First-principles data

monoclinic HfO<sub>2</sub> (space group P2<sub>1</sub>/c, No. 14), substitutional Fe on the Hf site, charge +1, spin 5/2, about C1 symmetry, nucleus: Hf with 7 O at 2.04 to 2.25 Å, 3.13 Å from the atom with the most spin; hybrid DFT (HSE06) (remark: hardly checked against measurements for such a metal; the isotropic part lacks core polarization); ¹⁷⁷Hf isotropic hyperfine parameter a<sub>iso</sub> 3.53 MHz; ¹⁷⁷Hf anisotropic hyperfine parameter b (A∥ = a + 2b) 0.40 MHz